Relaxed structures from a DFT study of a Ga vacancy near the interface of SiO2 on the polar faces of GaN

They can include metastable forms and reference structures, such as a clean host or a free molecule. Learned potentials proposed many of the starting structures, and made any amorphous part.

A periodic cell (Ga157H12N150O146Si66, charge +2, net moment 1 μB), relaxed in HSE06:
531
Lattice="11.0371 11.4701 0 -11.9201 11.4701 0 0.483 -0.349 25.1699" pbc="T T T"
N -9.138 8.889 0.421
N -3.019 7.214 0.488
N 5.584 7.9 0.463
N -3.324 18.674 0.509
N -6.856 11.173 0.599
N -2.114 4.18 0.673
N 0.09 6.493 0.668
N -6.052 8.042 0.667
N -2.489 15.637 0.673
N 5.808 16.332 0.714
N -5.639 16.408 0.706
N 2.818 17.228 0.686
N -0.263 17.969 0.709
N 1.026 3.495 0.842
N 3.211 5.783 0.795
N -0.739 9.544 0.845
N 7.738 10.357 0.81
N 4.59 11.185 0.816
N -10.004 11.973 0.841
N 0.61 14.948 0.814
N -1.167 21.055 0.815
N -1.157 1.192 0.895
N -3.742 10.361 0.851
N 1.488 11.919 0.864
N -1.547 12.634 0.891
N -4.681 13.42 0.874
N 6.746 13.369 0.876
N 3.667 14.164 0.948
N -7.764 14.227 0.952
Ga -3.477 5.436 1.25
Ga -7.377 9.393 1.203
Ga -0.386 4.72 1.345
Ga -6.454 6.223 1.344
Ga -1.255 7.723 1.284
Ga 7.168 8.528 1.285
Ga -4.281 8.557 1.325
Ga -10.409 10.123 1.313
Ga -0.759 16.235 1.344
Ga -3.84 16.915 1.257
Ga 1.486 18.565 1.253
Ga -1.588 19.224 1.283
Ga -2.497 2.434 1.427
Ga 2.796 3.982 1.438
Ga 5.043 6.316 1.367
Ga -5.14 11.615 1.395
Ga -8.175 12.392 1.358
Ga -2.892 13.901 1.422
Ga 2.354 15.507 1.419
Ga 0.573 1.719 1.499
Ga 1.76 6.795 1.492
Ga 0.84 10.288 1.514
Ga -2.043 10.9 1.52
Ga 9.49 10.884 1.484
Ga 6.473 11.592 1.502
Ga 0.139 13.222 1.496
Ga -5.992 14.705 1.489
Ga 5.439 14.657 1.523
Ga 3.169 12.452 1.58
N -3.413 5.507 3.236
N 7.206 8.546 3.243
N -7.368 9.348 3.202
N -3.831 16.978 3.23
N 1.484 18.542 3.233
N -1.635 19.264 3.249
N -0.328 4.744 3.3
N -6.473 6.274 3.287
N 5.008 6.289 3.3
N 1.874 7.061 3.336
N -1.228 7.783 3.256
N -4.278 8.553 3.272
N -10.436 10.098 3.268
N -5.148 11.616 3.34
N -8.224 12.392 3.324
N -0.745 16.208 3.299
N 0.589 1.7 3.41
N -2.524 2.449 3.371
N 2.78 4.005 3.361
N 4.112 9.351 3.392
N 1.019 10.09 3.358
N -2.045 10.854 3.428
N 9.428 10.855 3.4
N 6.333 11.607 3.39
N 0.169 13.16 3.41
N -2.936 13.916 3.368
N -6.022 14.694 3.402
N 5.434 14.671 3.429
N 2.348 15.467 3.35
N 3.238 12.394 3.455
Ga -2.984 7.268 3.948
Ga -6.059 8.069 3.916
Ga 5.41 8.103 3.934
Ga -9.11 8.841 3.923
Ga 2.794 17.268 3.941
Ga -0.292 18.009 3.903
Ga -3.396 18.751 3.921
Ga -1.153 21.03 3.949
Ga -1.182 1.18 4.022
Ga 1.011 3.493 3.998
Ga -2.102 4.249 3.962
Ga -5.155 5.015 3.976
Ga 3.266 5.78 3.981
Ga 0.083 6.524 3.978
Ga 2.42 8.851 3.983
Ga -0.759 9.533 4.01
Ga -3.841 10.331 3.983
Ga 7.659 10.3 3.993
Ga -6.92 11.104 3.957
Ga 4.559 11.051 4.032
Ga -9.992 11.873 3.963
Ga -1.614 12.657 4.037
Ga -4.708 13.4 4
Ga 6.761 13.394 4.04
Ga -7.806 14.177 3.996
Ga 0.58 14.969 4
Ga -2.518 15.725 3.953
Ga -5.581 16.5 3.97
Ga 1.469 11.882 4.07
Ga 3.661 14.202 4.061
N 1.007 3.479 5.921
N -2.099 4.255 5.905
N -5.164 5.014 5.918
N 3.244 5.778 5.906
N 0.122 6.527 5.912
N -2.969 7.285 5.9
N -6.044 8.062 5.883
N 5.453 8.052 5.925
N -9.115 8.844 5.879
N 2.338 8.837 5.943
N -0.732 9.562 5.933
N -3.835 10.334 5.925
N 7.65 10.329 5.933
N -6.921 11.105 5.912
N -10.013 11.869 5.908
N -4.731 13.402 5.93
N -7.826 14.183 5.938
N 0.57 14.943 5.923
N -2.533 15.726 5.898
N -5.599 16.486 5.912
N 2.8 17.248 5.882
N -0.297 18.002 5.867
N -3.397 18.759 5.883
N -1.157 21.042 5.892
N -1.183 1.175 5.96
N 4.563 11.123 5.987
N 1.455 11.863 5.979
N -1.619 12.645 5.971
N 6.744 13.403 5.958
N 3.646 14.189 5.985
Ga -2.525 2.463 6.547
Ga 1.914 7.047 6.533
Ga -8.256 12.38 6.548
Ga -2.97 13.939 6.538
Ga -0.76 16.216 6.531
Ga 1.478 18.525 6.5
Ga -1.635 19.272 6.529
Ga 0.605 1.684 6.564
Ga 2.763 4.005 6.56
Ga -0.327 4.731 6.552
Ga -3.419 5.516 6.599
Ga -6.485 6.285 6.571
Ga 5.008 6.286 6.587
Ga -1.214 7.796 6.573
Ga 7.204 8.549 6.585
Ga -4.288 8.558 6.575
Ga -7.355 9.325 6.567
Ga 4.129 9.317 6.579
Ga -10.448 10.096 6.57
Ga 1.018 10.082 6.625
Ga -2.063 10.835 6.566
Ga 9.43 10.828 6.551
Ga -5.156 11.617 6.564
Ga 6.334 11.611 6.595
Ga 3.226 12.382 6.599
Ga 0.156 13.166 6.601
Ga -6.045 14.705 6.553
Ga 5.432 14.706 6.58
Ga 2.314 15.49 6.574
Ga -3.851 16.993 6.585
N 1.494 18.524 8.423
N 0.615 1.677 8.515
N 2.725 4.016 8.493
N -0.333 4.72 8.484
N -6.482 6.28 8.528
N 4.999 6.275 8.542
N 1.932 7.045 8.451
N -1.213 7.802 8.51
N -4.275 8.562 8.533
N 7.213 8.563 8.543
N -7.341 9.323 8.534
N -10.452 10.101 8.539
N -2.04 10.82 8.503
N 9.446 10.819 8.492
N -5.147 11.617 8.513
N 6.339 11.617 8.54
N -8.268 12.381 8.492
N 3.205 12.384 8.535
N 0.169 13.151 8.542
N -2.99 13.933 8.46
N 8.49 13.933 8.467
N -6.065 14.709 8.494
N 5.412 14.709 8.514
N 2.278 15.494 8.503
N -0.772 16.193 8.469
N -3.878 16.986 8.546
N -1.647 19.275 8.479
N -3.44 5.514 8.555
N 4.136 9.32 8.559
N 1.017 10.099 8.583
Ga 0.165 6.524 9.021
Ga 9.837 12.65 9.017
Ga -1.649 12.653 9.028
Ga -0.275 17.999 8.999
Ga -2.101 4.227 9.142
Ga -6.925 11.141 9.114
Ga 4.556 11.137 9.132
Ga -4.748 13.426 9.126
Ga 6.733 13.426 9.141
Ga -7.86 14.206 9.056
Ga 3.612 14.213 9.073
Ga -2.541 15.7 9.13
Ga 1.901 20.274 9.131
Ga 0.984 3.465 9.192
Ga 3.226 5.776 9.186
Ga -2.966 7.288 9.21
Ga -6.013 8.032 9.205
Ga 5.472 8.032 9.211
Ga 2.345 8.798 9.155
Ga -0.732 9.549 9.229
Ga -3.802 10.348 9.17
Ga 7.688 10.346 9.175
Ga -10.003 11.874 9.219
Ga 0.538 14.944 9.203
Ga -5.646 16.463 9.245
Ga 5.828 16.466 9.249
Ga 2.779 17.255 9.179
Ga -3.396 18.758 9.198
Ga -1.161 21.019 9.201
Ga 1.47 11.875 9.252
N 0.224 6.526 10.883
N -1.684 12.661 10.899
N 9.799 12.662 10.89
N -7.927 14.236 10.935
N 3.544 14.242 10.948
N -0.218 17.996 10.864
N -2.119 4.212 11.074
N 3.234 5.77 11.104
N -9.098 8.806 11.073
N 2.383 8.804 11.098
N -3.736 10.374 11.112
N 7.751 10.375 11.116
N -6.941 11.157 11.088
N 4.539 11.159 11.108
N -4.791 13.432 11.069
N 6.688 13.436 11.082
N -2.561 15.683 11.066
N 2.788 17.246 11.096
N 0.901 3.435 11.207
N -2.968 7.274 11.18
N -5.994 8.057 11.222
N 5.491 8.058 11.225
N 0.456 14.909 11.217
N -3.403 18.745 11.171
N -1.123 20.961 11.233
N -0.693 9.49 11.251
N -9.984 11.884 11.27
N 1.489 11.883 11.3
N -5.701 16.435 11.257
N 5.776 16.436 11.255
Ga 4.137 9.35 11.473
Ga -7.346 9.35 11.462
Ga -0.372 4.848 11.617
Ga -0.817 16.323 11.611
Ga 0.442 1.578 11.694
Ga -1.13 7.6 11.682
Ga -1.941 10.915 11.684
Ga 9.547 10.913 11.673
Ga -5.121 11.637 11.691
Ga 6.363 11.637 11.694
Ga -8.165 12.524 11.72
Ga 3.311 12.528 11.737
Ga -0.007 13.051 11.71
Ga -2.998 13.893 11.663
Ga 8.486 13.889 11.666
Ga -6.195 14.596 11.713
Ga 5.278 14.599 11.718
Ga -1.567 19.073 11.666
Ga 2.723 4.003 11.782
Ga -3.458 5.455 11.777
Ga 1.902 7.004 11.792
Ga 2.277 15.481 11.793
Ga -3.897 16.927 11.771
Ga 1.455 18.48 11.774
Ga -4.208 8.626 11.881
Ga 7.277 8.624 11.877
Ga -10.377 10.039 11.899
Ga 1.093 10.033 11.914
Ga 4.914 6.28 11.971
Ga 4.468 17.745 11.965
O -0.855 6.043 13.069
O -1.299 17.525 13.059
O -0.976 11.804 13.186
O 10.517 11.796 13.175
O -7.026 13.517 13.184
O 4.424 13.527 13.189
H 2.737 3.924 13.309
H 1.691 6.924 13.305
H 2.29 15.427 13.322
H 1.232 18.415 13.287
O -5.3 11.292 13.422
O 6.204 11.308 13.43
O -2.991 13.462 13.422
O 8.504 13.456 13.422
O -3.297 5.309 13.564
O -9.988 9.758 13.635
O -3.738 16.78 13.56
O -4.079 8.944 13.67
O 7.408 8.944 13.667
O 1.428 9.702 13.651
O 4.756 6.444 13.793
O 4.316 17.838 13.789
Si -2.113 12.401 14.25
Si 9.382 12.391 14.243
Si -2.319 17.044 14.247
Si -1.881 5.577 14.256
Si -4.423 10.358 14.386
Si 7.073 10.358 14.385
O -3.008 11.131 14.734
O 8.495 11.118 14.735
Si -6.977 13.876 14.791
Si 4.496 13.897 14.79
Si -9.1 9.483 14.931
Si 2.34 9.48 14.94
O 3.536 10.594 14.876
O -5.899 15.1 14.902
O 5.606 15.095 14.867
O 2.69 19.526 14.937
O -1.354 4.245 14.979
O 3.077 8.047 15.03
O -7.934 10.618 14.962
O -1.776 15.71 14.951
Si 3.899 6.661 15.145
Si 3.462 18.122 15.13
O 2.815 5.445 15.303
O -1.873 6.817 15.296
O -8.448 14.331 15.276
O 3.052 14.375 15.328
O -2.316 18.265 15.308
O 2.355 16.935 15.356
O -0.902 1.668 15.46
O -1.359 13.145 15.467
O 0.959 3.49 15.688
O -5.388 10.231 15.694
O 6.088 10.234 15.683
O -6.504 12.655 15.723
O 4.963 12.651 15.686
O 0.526 14.952 15.702
Si -0.606 3.189 15.937
Si 2.482 3.98 15.893
Si 4.712 11.064 15.893
Si -1.043 14.666 15.935
O -4.119 5.807 16.042
Si -6.747 11.069 15.969
Si 2.035 15.468 15.952
O -4.577 17.27 16.056
Si -5.171 15.748 16.197
Si 6.321 15.755 16.164
O 1.46 9.678 16.27
O 1.061 21.06 16.268
O -6.712 6.755 16.541
Si -2.983 6.919 16.453
Si -3.435 18.372 16.454
O 4.765 6.734 16.56
O -3.342 8.488 16.675
O 8.13 8.475 16.659
O -4.041 14.729 16.723
O 7.436 14.727 16.709
O -1.094 9.941 16.787
O -1.462 21.254 16.806
O -6.306 15.875 17.35
O 5.161 15.877 17.292
Si 0.368 9.61 17.423
O 4.16 10.821 17.392
O -1.155 3.311 17.476
O 2.674 4.042 17.473
Si 8.989 9.598 17.457
Si -2.542 9.662 17.466
O -7.238 10.817 17.491
O -1.59 14.816 17.47
O 2.169 15.521 17.543
Si 0.012 21.007 17.456
O -3.495 10.948 17.689
O 8.107 10.939 17.655
Si 4.806 17.365 17.846
Si 5.24 5.894 17.886
O -2.393 6.439 17.881
O -2.849 17.921 17.893
Si -2.684 3.163 18.046
O 0.34 8.12 18.093
Si -3.111 14.648 18.055
O 0.103 19.57 18.218
O -10.669 10.731 18.505
O 0.779 10.738 18.532
O -4.907 6.389 18.682
Si 2.674 4.849 18.847
O 6.565 6.382 18.75
O 8.099 13.245 18.826
O -3.33 13.26 18.835
O 4.003 5.783 18.924
Si 4.385 11.286 18.912
Si 7.526 11.745 18.943
Si 2.307 16.279 18.942
O 3.616 17.234 18.924
O 1.35 5.771 19.003
O -2.118 9.23 18.978
O 9.351 9.158 18.983
Si -7.089 11.366 19.002
Si -3.972 11.792 19.001
O -3.146 4.319 19.094
Si -3.383 5.925 19.056
O 5.934 11.693 19.057
O -3.58 15.797 19.108
Si -3.808 17.401 19.091
O -5.56 11.843 19.177
O -8.016 12.686 19.206
O 1.032 17.236 19.23
O 3.521 12.608 19.262
Si 0.83 7.255 19.367
Si 0.582 18.757 19.533
O 3.959 9.997 19.842
O 2.725 3.67 19.932
O 2.123 8.044 19.928
O -7.495 10.166 20.044
Si -10.824 11.292 20.014
Si 0.664 11.31 20.044
O 2.472 15.08 20.003
O 1.523 1.369 20.185
Si -8.945 13.575 20.197
O 1.852 19.539 20.162
Si -2.106 10.099 20.345
Si 9.366 10.066 20.322
O -3.404 11.05 20.335
O 8.042 10.995 20.308
O 1.167 12.83 20.26
Si 2.654 13.511 20.299
O -2.952 6.583 20.46
O -0.341 7.101 20.498
O -0.854 11.107 20.529
O 10.599 11.09 20.462
O -3.287 18.028 20.491
O -0.659 18.661 20.588
Si 2.755 9.309 20.667
Si -8.654 9.405 20.896
O -9.894 10.438 21.019
O 1.621 10.409 20.998
Si -1.758 7.34 21.24
Si -2.106 18.828 21.257
O -2.048 8.922 21.439
O -2.508 20.392 21.451
O -8.184 13.635 21.612
O 3.448 13.506 21.714
O 4.992 11.439 21.985
O 3.165 8.747 22.148
O -8.239 8.976 22.416
O -6.293 11.968 22.481
Si 4.463 12.779 22.725
O -1.84 6.745 22.786
Ga 5.858 10.148 22.783
Si -7.208 13.231 22.794
O -2.044 18.279 22.818
O 5.737 8.393 22.871
O 0.864 7.616 23.194
Si 2.219 8.432 23.413
O -5.803 9.063 23.446
O -6.416 14.505 23.449
O -0.426 4.518 23.513
O 5.617 13.62 23.481
O -3.456 15.581 23.517
O 4.497 15.923 23.486
O 1.928 16.538 23.536
O -4.587 17.792 23.542
O 0.727 19.153 23.515
O -1.744 2.18 23.629
O -3.136 4.375 23.598
O 2.356 5.163 23.553
O 4.987 5.967 23.649
O -4.511 6.605 23.624
O 7.213 10.935 23.638
O 0.853 12.291 23.636
O -1.834 13.632 23.573
O -0.793 16.077 23.556
O 1.113 1.196 23.735
Ga 0.668 5.897 23.82
O -3.194 8.648 23.821
O 8.281 8.556 23.83
O 9.858 10.65 23.804
Ga -5.827 10.826 23.781
O -4.048 11.262 23.825
O 3.87 18.403 23.763
Si 1.891 20.208 23.76
Si -2.958 7.067 23.909
O -9.781 10.242 23.866
O -1.497 10.55 23.875
O 3.465 12.159 23.913
O -8.229 12.587 23.94
Ga 6.154 15.402 23.915
Ga -5.183 15.783 23.947
Ga 0.373 17.401 23.911
Si -1.718 3.728 24.02
Si 6.013 7.263 23.955
Si -2 15.15 24.016
Si -3.151 18.501 23.957
Ga -0.621 0.875 24.096
Si -5.73 7.625 24.061
Ga -0.898 12.236 24.083
Si 3.378 16.873 24.056
O 1.952 9.857 24.156
Si 8.431 10.101 24.226
Si 3.507 5.931 24.303
Si -2.998 10.163 24.258
Si 2.054 11.489 24.262
Si -9.591 11.789 24.258
O 3.075 7.536 24.535
H 1.516 3.077 24.991
H -0.303 9.341 25.002
H -4.17 13.018 25.022
H 7.172 12.976 25.023
H 1.109 14.577 24.962
H -0.726 20.8 24.969
N 4.838 10.176 25.058
H 4.212 13.747 25.103
H -7.219 13.953 25.109
